Computed values

1. H sitting interstitially at the (113) twin boundary in TiSi<sub>2</sub> (C54 structure), one solute atom per 0.72 nm², with a the shortest axis and c the longest: RPBE (remark: not checked against measurements) segregation energy at the most stable site, relative to an interstitial site in bulk TiSi<sub>2</sub> (negative = favourable) -0.57 eV
2. interstitial N at the metastable form of the coincidence interface of C54 TiSi2(001) with N-terminated wurtzite AlN(000-1), one solute atom per 0.79 nm², matched at 4:9 surface cells, rotated by 0.1°, AlN strained by 2.5% and 1.9%, with a the shortest axis and c the longest: DFT (PBEsol) (remark: not checked against measurements; an idealized interface, with no sites tried inside the AlN; the clean interface may be only metastable) segregation energy at the most stable site, relative to an interstitial site in bulk TiSi<sub>2</sub> (negative = favourable) -2.55 eV